One Cl2 molecule in borophosphosilicate glass with three B and two P to 14 Si (modelled as Si28B6P4O75) (at one cell's bottleneck, in a ring of 8 Si, 1 P and 9 O atoms, centred 2.29 Å from the nearest atom of the undisturbed glass, closest contact Cl to O 2.68 Å) was studied in r2SCAN on r2SCAN+rVV10 geometries (remark: not checked against measurements; the glass is a bond-switching model; bonds of the glass change; a lower path may be missing), where its energy barrier for permeation from the gas phase to the highest saddle point on the most favourable path through the glass equals 2.46 eV and its diffusion barrier (highest point on the lowest-barrier path through the glass, relative to the lowest-energy site) equals 2.65 eV.